1. RuAl (CsCl prototype), Σ3 (111)[1-10] symmetric tilt grain boundary, Ag on Ru site, one solute atom per 0.62 nm²: RPBE (remark: not checked against measurements) minimum segregation energy over all sites, relative to a substitutional site in bulk RuAl (negative if bound) 0.24 eV